Crystal	Symmetry	Theory	Remark	E − E(Pbca) [meV per atom]
bronze-phase titanium dioxide	-	DFT-PBE	doubtful: it includes the strain energy of another functional's geometry	-19.67
anatase hafnium oxide	-	MACE-MPA-0 (machine-learned potential)	-	-3.28
CdSb	Pmmm	DFT (r2SCAN)	doubtful: it includes the strain energy of another functional's geometry	239.3